DFT results

We ran MACE-MPA-0 (machine-learned potential) on ZrCoGe₂ (space group P4/nmm) (remark: without LO-TO splitting) and found that its highest-frequency Γ mode without LO–TO splitting is 294 cm⁻¹.
When HfSnGe₂O₈ (space group Imm2) is calculated with PET-MAD-S 1.6 (machine-learned potential), the compression modulus is 217 GPa.
When Sr2SnSiGe (space group Pm) is calculated with vdW-DF3-opt2, the volume per atom is 27.1 Å^3/atom.
When Na₅H₄Cl (space group Immm) is calculated with GGA-PBEsol, the shear modulus (VRH average) is 17.18 GPa, the Young's modulus (Voigt–Reuss–Hill average) is 41.50 GPa, the ν_VRH is 0.208, the longitudinal wave velocity of the polycrystalline aggregate is 5.388 km/s and the transverse acoustic velocity vT in polycrystalline form is 3.272 km/s.
When Rb₃TaS₂Se₂ (space group Fmm2) is calculated with r2SCAN meta-GGA, the cell parameter a is 10.41 Å, the lattice parameter b is 12.66 Å, the c is 8.455 Å, the crystal density is 3.930 g/cm³ and the average nearest-neighbour interatomic distance is 2.702 Å.
When SeOF₂ (space group P2₁/m) is calculated with HSE06+D3 (remark: doubtful: two programs disagree under rVV10), the cell parameter a is 4.196 Å and the lattice parameter b is 7.598 Å.
When Rb₂H₂SSe (space group Pm) is calculated with r2SCAN meta-GGA, the ΔEf is -0.87 eV atom⁻¹.
We ran r2SCAN meta-GGA on PdAu₂Sn₄ (space group R3̄m) (uniaxially strained by +2% along [0001]) and found that its average DOS within approximately ±0.2 eV of the Fermi level is 0.395 states/eV per atom, its energy difference ΔE with respect to the unstrained lattice is 1.806 meV/atom and its uniaxial stress σ (positive in tension) is 1.325 GPa.